{"compound": "HfZrS2Te2", "space_group": "P2/m", "system": "sheet, 3 layers", "method": "MS2", "work function φ [eV]": 5.1}
{"compound": "Rh2Zn", "space_group": "I4/mmm", "system": "(001) surface, 10.9 Å film", "method": "DFT-r2SCAN", "work function φ [eV]": 5.1}
{"compound": "paolovite (Pd₂Sn)", "system": "(010) surface plane, 6.5 Å thin film", "method": "DFT-PBEsol", "work function φ [eV]": 4.7}
{"compound": "alpha″-Fe₈N(101) surface", "system": "12.4 Å thin film", "method": "HISS", "remark": "doubtful: this k-mesh is coarse for a metal", "work function φ [eV]": 4.5}
{"compound": "Cu2Sn3", "system": "(0001) film, about 13 Å thick, with Al for the outermost Sn", "method": "DFT-r2SCAN", "work function φ [eV]": 4.2}
{"compound": "Sr2MgSn", "space_group": "Fm-3m", "system": "(110) surface, 8.5 Å film", "method": "HISS", "work function φ [eV]": 3.1}
{"compound": "Ir1 La1 Ni2(112̄0) surface", "space_group": "No. 160", "system": "4.2 Å thin film", "method": "DFT (LDA)", "work function φ [eV]": 4.3}
{"compound": "Co3CuAl2", "space_group": "P3m1", "system": "(11-20) surface, 7.8 Å film", "method": "DFT-r2SCAN", "remark": "doubtful", "work function φ [eV]": 4.4}
{"compound": "Zr4TiZn", "space_group": "P4/mmm", "system": "(110) surface, 4.4 Å film", "method": "DFT (LDA)", "work function φ [eV]": 3.5}
{"compound": "Hf1 Ni1 Ru1 Si2(100) surface", "space_group": "No. 119", "system": "3.8 Å thin film", "method": "DFT-r2SCAN", "work function φ [eV]": 4.4}
{"compound": "Ga2 Ni5 Si1(100) surface", "space_group": "No. 139", "system": "7.3 Å thin film", "method": "DFT-PBEsol", "work function φ [eV]": 4.8}
{"compound": "Nb11 W1(001) surface", "space_group": "No. 71", "system": "9.8 Å thin film", "method": "DFT-HSE06", "work function φ [eV]": 3.5}
{"compound": "Bi2 Hg1 Sn2(100) surface", "space_group": "No. 2", "system": "13.2 Å thin film", "method": "DFT-PBEsol", "work function φ [eV]": 4.2}
{"compound": "Co1 Ge1 Sc1(101̄0) surface", "space_group": "No. 189", "system": "22.0 Å thin film", "method": "DFT-PBEsol", "work function φ [eV]": 3.7}
{"compound": "Au5 Hf3(110) surface", "space_group": "No. 123", "system": "12.4 Å thin film", "method": "DFT (LDA)", "work function φ [eV]": 4.4}
{"compound": "Ag4 La1 Mg5(101) surface", "space_group": "No. 123", "system": "9.7 Å thin film", "method": "r2SCAN+D3(BJ)+SOC", "work function φ [eV]": 3.6}
{"compound": "Ag1 Hf1 Nb1(001) surface", "space_group": "No. 129", "system": "9.6 Å thin film", "method": "DFT-PBEsol", "work function φ [eV]": 4.0}
{"compound": "Ag1 Bi2 Ni1(101̄0) surface", "space_group": "No. 164", "system": "11.1 Å thin film", "method": "DFT-r2SCAN", "work function φ [eV]": 4.1}
{"compound": "LiSrZnF6", "space_group": "P312", "system": "(11-20) surface, 10.3 Å film", "method": "r2SCAN+D4+SOC", "work function φ [eV]": 8.9}
{"compound": "As2 Ba1 Ca1(112̄0) surface", "space_group": "No. 187", "system": "7.1 Å thin film", "method": "TASK", "remark": "doubtful", "work function φ [eV]": 2.2}
{"compound": "Ir5 Mo4 V1(101) surface", "space_group": "No. 123", "system": "10.8 Å thin film", "method": "DFT-r2SCAN", "work function φ [eV]": 4.4}
{"compound": "Mo7 Ta1(101̄0) surface", "space_group": "No. 166", "system": "3.9 Å thin film", "method": "DFT-PBEsol", "work function φ [eV]": 4.2}
{"compound": "IrRh4", "system": "(110) film, about 8 Å thick ({210} on the underlying cubic axes), with Pt for the outermost Rh", "method": "DFT-HSE06", "work function φ [eV]": 5.2}
{"compound": "Al6 Pd5(010) surface", "space_group": "No. 12", "system": "12.6 Å thin film", "method": "r2SCAN+rVV10", "work function φ [eV]": 4.8}